{"formula": "CoPd", "sg": "R-3m", "experiment": "CoPd (phase not stated): ordered moment = 2 μB (for Co, neutron diffraction)", "xc": "DFT (PBEsol)", "N(E) within ~0.2 eV of E_F [states/eV per atom]": 1.082, "average Fermi velocity [10⁵ m/s]": 3.560, "spin polarization near the Fermi level [%]": -73.42, "largest on-site spin moment [Bohr magnetons]": 1.909}